Computed values

RPBE predicts that IrAl (CsCl prototype), Σ5 (310)[001] symmetric tilt GB, Ag on Ir site (1 solute atom per 0.85 nm²) (remark: not checked against measurements) has a segregation energy from a substitutional site in bulk IrAl (negative if bound) (most stable site) of -0.81 eV.
RPBE gives Si_Al at the IrAl(110)/α-quartz SiO2(0001) coincidence interface with O-terminated SiO2 (areal solute density 1/1.27 nm⁻², commensurate 10:6 surface cells, θ = 0°, ε(SiO2) = 1.4%, -0.6%) (remark: not checked against measurements; an idealized interface, with no sites tried inside the SiO2; the partner has distorted) a segregation energy from a substitutional site in bulk IrAl (negative if bound) (most stable site) of -1.22 eV.